Simulation summary

crystal; system; method; remark; result
Ge(100)-(2×1), with one H on each dimer atom; "etch step (*Ge)2GeF2 + HF(g) + HF(g) → (*Ge)GeF3 + *GeH + HF(g) (HF breaking the Ge-Ge back bond, with a second HF as the proton's relay; once the site has reacted with 1 HF), 1.28 nm² cell"; HSE06-D3(BJ)//r2SCAN+rVV10; "r2SCAN+rVV10 missed its lab check on barriers; a lower path may exist"; "energy barrier from the adsorbed reactants to the transition state 2.36 eV; transition-state energy relative to the separated reactants 1.55 eV; reverse barrier from the adsorbed products 1.71 eV"
α-cristobalite SiO2(101) with 4.9 Q3 silanols (single Si-OH) per nm²; "reaction O-H* + O-ZrCl3* → (O)2ZrCl2* + HCl (later ligand exchange; following O-H* + ZrCl4 → O-ZrCl3* + HCl; the grafted Zr is bonded to one O and one OH of the surface), lateral cell area of 1.63 nm²"; ωB97M-V//r2SCAN+rVV10 with a CCSD(T) cluster correction; r2SCAN+rVV10 missed its lab check on barriers; "forward reaction barrier, E_a,fwd 0.76 eV; reverse barrier from the adsorbed products 0.24 eV; ΔE‡_overall, largest rise from any state to a subsequent one, desorption step included 0.76 eV"